| crystal | symmetry | functional | result | experiment |
|---|---|---|---|---|
| thallium antimony sulfide | R-3m, rhombohedral | hybrid DFT (HSE06) | calculated min. direct gap 0.46 eV | TlSbS2 (P-1): smallest direct gap 1.69 eV (300 K, reflectivity) |
| YThTe<sub>4</sub>I | Pmm2, orthorhombic | r2SCAN+rVV10 | magnetic moment per atom 0.00 μB per atom | - |